compound, space group, system, method, remark, result
SrZnAsF, P4/nmm, -, HSE06 hybrid DFT, -, calculated least direct gap 1.50 eV; calculated band gap with spin-orbit coupling 1.40 eV; density 5.28 g/cm³; energy above competing phases -4 meV/atom
CrGe, P213, -, r2SCAN meta-GGA, -, formation energy 0.06 eV/atom
rhombohedral Zr7Sr2O16, No. 148, -, r2SCAN meta-GGA, -, density 5.57 g/cm³; energy above competing phases -5 meV/atom; cohesive energy 7.24 eV/atom
orthorhombic GaY3O6, No. 36, -, an optimally tuned hybrid (PBE-based), -, tuned share of exact exchange at short range 27.0 %; spread of the Wannier function that it's tuned on 1.33 Å²
tetragonal Bi2Ca4O, No. 139, -, G0W0@r²SCAN (with r²SCAN's spin-orbit coupling added), -, calculated least direct gap by G0W0 with spin-orbit coupling 1.78 eV; calculated excess of the least direct gap over the band gap by G0W0 with spin-orbit coupling 0.29 eV
rhombohedral Bi2TeBr, No. 166, -, HSE06 hybrid DFT, -, calculated band gap 0.00 eV
hexagonal TaPr3O4Cl6, No. 176, -, HSE06 hybrid DFT, 4f levels left out, calculated band gap 5.15 eV
orthorhombic ReW5, No. 65, isolated Cu impurity, r2SCAN meta-GGA, -, heat of solution of Cu 0.77 eV; heat of solution of Cu at saturation 0.77 eV; change of volume by one atom of Cu -3.1 Å³; excess of the heat at saturation over that from the element 0.00 eV
tetragonal Ru5Ta3B2(110), No. 127, -, r2SCAN meta-GGA, -, surface energy 3.10 J/m2
monoclinic Al2Se3 (aluminium selenide), No. 9, -, r2SCAN meta-GGA, -, magnetic moment 0.00 μB/atom
Rb4SnO3, Pbca, K on Sn's site, "r²SCAN+rVV10, against HSE06's band edges", -, "defect's acceptor level, above the valence-band top 0.84 eV; defect's deepest level, from the nearer band edge 0.84 eV"
ScNbN2, R-3m, -, r2SCAN meta-GGA, -, formation energy -1.74 eV/atom